DFT results

1. alpha-cristobalite SiO<sub>2</sub> (101) surface carrying 4.9 × 10¹⁴ single silanols/cm², band of the Si-O stretch of OH bonded to Si (mixed with the motion of the slab's own bonds; bend of OH bonded to Si; 2 modes per cell) at the reacting site before the step O-SiMe3* + MgCp2 → O-Mg(C5H5)* + Si(C5H5)Me3 (earlier: SiMe3(NMe2) binds at O-H and loses NMe2 as HNMe2), 1.6 nm² cell: PBEsol mean length of the stretching bonds 1.634 Å